Calculated properties

Task: estimate the PBEsol result for As₃Sb (Pm, monoclinic).
Answer: mean distance from the As site to its 6 nearest neighbours 2.881 Å

Q: What does PBEsol give for As₃SbSe₃Te₃ (Cm, monoclinic)?
A: The mean distance from the As site to its 6 nearest neighbours is 2.826 Å.